DFT results

A Ga atom (bonded to 4 O; 3.11 Å from the defect) at interstitial H (charge -1; as H on metal; nearest metals Ga at 1.6 Å, Zn at 1.8 Å, Zn at 2.9 Å, Ga at 3.1 Å and Zn at 3.5 Å) in amorphous-phase InGaZnO<sub>4</sub> was studied in r2SCAN (remark: such values missed their lab check; a learned potential made the glass; usually not the lowest form at this charge; includes a lasting rearrangement of the glass), where its NQCC C_Q for Ga-71 equals 26.9 MHz and its asymmetry parameter η of the electric field gradient tensor equals 0.29.